First-principles data

| Compound | Symmetry | System | Method | Result |
|---|---|---|---|---|
| CaPb₄S₅ | Immm, #71 | - | r²SCAN | lattice constant a 4.181 Å; lattice parameter b 5.929 Å; cell parameter along the c axis 21.02 Å; ρ 6.559 g/cm3; ⟨d_NN⟩ 2.929 Å; closest atom–atom distance 2.871 Å |
| Hf2PdAg3 | P4mm | Au substituting for Pd, 1 in 4 | GGA-PBEsol | lattice constant a 3.486 Å; cell parameter along the c axis 8.721 Å; average distance from the dopant site to its 10 nearest neighbors 2.868 Å; relative change in volume per atom 0.590 % |
| Ba₄Sr₂O₅N | C2, #5 | dopants on nearby sites | GGA-PBEsol | lattice constant a 10.68 Å; lattice parameter b 7.615 Å; cell parameter along the c axis 12.74 Å; shortest N···N pair distance d_min 3.483 Å |
| Ca₃IrNi₆B₂ | C2/m, #12 | gallium on the boron site, 1 in every 6 substituted | r²SCAN | lattice constant a 8.873 Å; lattice parameter b 5.121 Å; cell parameter along the c axis 7.884 Å; average distance from the dopant site to its 6 nearest neighbors 2.269 Å; relative change in volume per atom 2.558 % |
| α-SrSiO₃ | C2/c, #15 | barium on the strontium site (site 1 of 2), 1 in every 6 substituted | r²SCAN | lattice constant a 12.54 Å; lattice parameter b 7.159 Å; cell parameter along the c axis 10.96 Å; average distance from the dopant site to its 8 nearest neighbors 2.754 Å; relative change in volume per atom 2.309 % |
| Pd₂GeO₆ | - | nitrogen on the oxygen site (next to 2 Ge and 1 Pd) in a sheet, 1 in every 30 substituted | HSE | lattice constant a 2.974 Å; lattice parameter b 15.44 Å; geometric thickness (center to center of the outermost atoms) 1.980 Å; average distance from the dopant site to its 3 nearest neighbors 1.961 Å; areal strain based on area per atom 0.483 % |
| Y2TaPt9 | P4/mmm | - | r²SCAN | lattice constant a 4.050 Å; cell parameter along the c axis 12.18 Å |
| Hf₆CuZn₅ | Immm, #71 | - | r²SCAN | lattice constant a 4.628 Å; lattice parameter b 6.535 Å; cell parameter along the c axis 13.88 Å; ρ 11.56 g/cm3; ⟨d_NN⟩ 2.820 Å; closest atom–atom distance 2.810 Å |
| La2W2O9 | P-1 | Mo substituting for La (site 1 of 2), 1 in 4 | HSE | lattice constant a 6.905 Å; lattice parameter b 7.442 Å; cell parameter along the c axis 7.492 Å; average distance from the dopant site to its 9 nearest neighbors 2.611 Å; relative change in volume per atom 1.238 % |
| 2H-BaNiO₃ | P6₃/mmc, #194 | zirconium on the nickel site, 1 in every 6 substituted | r²SCAN | lattice constant a 5.714 Å; cell parameter along the c axis 4.895 Å; average distance from the dopant site to its 6 nearest neighbors 2.086 Å; relative change in volume per atom 4.787 % |
| RbGd₂CuS₄ | Cmcm, #63 | lutetium on the gadolinium site, 25% Lu substitution | GGA-PBEsol | lattice constant a 3.929 Å; lattice parameter b 13.60 Å; cell parameter along the c axis 13.56 Å; average distance from the dopant site to its 6 nearest neighbors 2.691 Å; relative change in volume per atom -1.630 % |
| InGa7P8 | R3m | S substituting for P (site 3 of 8), 1 in 24 | r²SCAN | lattice constant a 3.905 Å; cell parameter along the c axis 76.28 Å; average distance from the dopant site to its 4 nearest neighbors 2.458 Å; relative change in volume per atom 0.355 % |
| pyrite-type IrO₂ | - | silicon on the oxygen site, 1 in every 32 substituted | r²SCAN | lattice constant a 4.919 Å; average distance from the dopant site to its 3 nearest neighbors 2.054 Å; relative change in volume per atom 2.307 % |
| Rb₂SnSb₂ | Ibam, #72 | - | r²SCAN | lattice constant a 7.812 Å; lattice parameter b 14.98 Å; cell parameter along the c axis 7.497 Å |
| FrRb2Ag3Sb2 | R-3m | - | r²SCAN | lattice constant a 6.492 Å; cell parameter along the c axis 23.24 Å |
| MoCo₃Al₂ | P4/mmm, #123 | indium on the aluminum site, 25% In substitution | r²SCAN | lattice constant a 2.763 Å; cell parameter along the c axis 9.662 Å; average distance from the dopant site to its 8 nearest neighbors 2.561 Å; relative change in volume per atom 5.109 % |